First-principles data

HSE06+D3 predicts that HfZrTi2S8 [P-1] (remark: doubtful: the cell and its end members may not have kept one structure) has a ΔH_mix relative to ZrTiS4 (C2/m) and HfTiS4 (C2/m) of 0.364 meV/atom.